First-principles data

Calculations on an O vacancy filled by one H in amorphous In-Ga-Zn oxide, In:Ga:Zn atomic ratio 2:1:2 (avg. over sites) with HISS + transition-state theory with r2SCAN prefactors (remark: a learned potential made the glass; not checked against measurements; in r2SCAN it would probably ionise first at some sites) yield a log10 of the rate in Hz at 100 °C for the lowest-barrier hop that takes H off a metal and into a hydroxyl, charge +1 of -5.1 and a log10 of the rate in Hz at 250 °C for the lowest-barrier hop that takes H off a metal and into a hydroxyl, charge +1 of 0.1.